Compound  Symmetry  Method  net magnetic moment μ [Bohr magnetons per atom]
CaGa2AlAs3  R3m  r²SCAN+rVV10  0.0